First-principles data

formula; space group; case; functional; remark; ordinary R_H at 295 K (H ∥ a, low-field limit, negative if electron-like) [×10⁻¹⁰ m³/C]; normal Hall coefficient at 295 K (low field along b, negative for n-type conduction) [×10⁻¹⁰ m³/C]; ordinary part of the weak-field Hall coefficient at 295 K for H//c (R_H < 0 if electron-like) [×10⁻¹⁰ m³/C]; orientation-averaged normal Hall coefficient at 295 K (low field, negative for n-type conduction) [×10⁻¹⁰ m³/C]
HfSb2; Pnnm; r2SCAN structure, axes c < a < b; HSE06 + Boltzmann transport with a constant mean free path; "the same calculation in r2SCAN missed its lab check; the mean Hall coefficient's sign depends on the scattering that is assumed; so anisotropic that a polycrystal's value can lie far from the mean"; 46.9; 51.5; 11.7; 36.7